First-principles data

formula & space group & case & functional & quadrupole coupling eQVzz/h of ⁶⁹Ga [MHz] & field-gradient asymmetry η & net spin on the atom (in its Voronoi cell) [electrons] & net s spin on the atom (in its PAW sphere) [electrons] & net p spin on the atom (in its PAW sphere) [electrons] & net d spin on the atom (in its PAW sphere) [electrons] \\
\hline
wurtzite GaN & P63mc & Mn on Ga's site next to Sc on Ga's site, charge -1, spin 5/2, about Cs symmetry, nucleus: Ga with 4 N at 1.91 to 1.96 Å, 3.21 Å from the atom with the most spin, mean of 4 alike & hybrid DFT (HSE06) & -11.3 & 0.27 & 0.009 & 0.002 & 0.003 & 0.003 \\